Calculated properties

We ran r2SCAN on a neutral Al-site vacancy (site 2 of 3) in Al4 Ir1 Pt3 Y2 in #115 (40-atom cell) and found that its mean radial displacement of the defect's first coordination shell (positive outward) is -0.038 Å and its greatest distance moved by any host atom is 0.038 Å.
We ran r2SCAN on a neutral Au-site vacancy in Al1 Au1 Hf1 Ni1 in #164 (32-atom cell) and found that its mean radial displacement of the defect's first coordination shell (positive outward) is -0.093 Å and its greatest distance moved by any host atom is 0.186 Å.
When a neutral Si-site vacancy (next to 6 Cu and 3 Mg) in Cu1 Mg1 Si1 in #157 (27-atom cell) is calculated with r2SCAN, the mean radial displacement of the defect's first coordination shell (positive outward) is -0.085 Å and the greatest distance moved by any host atom is 0.547 Å.
We ran rev-vdW-DF2 on a neutral Mo-on-Te antisite in W3MoS6Te2 in P-6m2 (36-atom cell) and found that its mean radial displacement of the defect's first coordination shell (positive outward) is -0.132 Å and its greatest distance moved by any host atom is 0.152 Å.
When a neutral Ga-site vacancy (14-fold site) in Ga4 Ir3 Pt1 in #123 (32-atom cell) is calculated with r2SCAN, the mean radial displacement of the defect's first coordination shell (positive outward) is -0.033 Å and the greatest distance moved by any host atom is 0.125 Å.
We ran r2SCAN on a neutral Al-on-Ge antisite in Y3Al4Ge2 in P31m (27-atom cell) and found that its mean radial displacement of the defect's first coordination shell (positive outward) is -0.003 Å and its greatest distance moved by any host atom is 0.045 Å.
We ran r2SCAN on neutral Nb on the W site in C2 N3 Nb4 W1 in #187 (40-atom cell) and found that its mean radial displacement of the defect's first coordination shell (positive outward) is 0.033 Å and its greatest distance moved by any host atom is 0.033 Å.
We ran r2SCAN on a neutral Pd vacancy in PdCuTe4 in P2/m (24-atom cell) (remark: doubtful: the cells may differ in a second way, such as a distortion that only some of them made, so their differences needn't come from the stated change) and found that its mean radial displacement of the defect's first coordination shell (positive outward) is 0.267 Å and its greatest distance moved by any host atom is 0.483 Å.